4-atom Mg cluster on β-Si3N4(10-10) with 4.5 NH2 and 4.5 NH per nm², lowest form found, unreacted with the surface by rev-vdW-DF2 (remark: the same calculation in r2SCAN+rVV10 missed its lab check; may include a change of the surface itself; a cluster changed between flat and heaped in this method; the flat form isn't level) => cluster binding energy per atom vs. separated adatoms on the surface (positive = bound) 0.37 eV, dissociation energy for loss of one atom as an isolated adatom 0.69 eV, formation energy per atom relative to the bulk metal 0.73 eV, average binding energy per atom of the supported cluster, free-atom reference (positive = bound) 0.64 eV, energy cost of dividing into two surface-bound clusters with 2 and 2 atoms 1.13 eV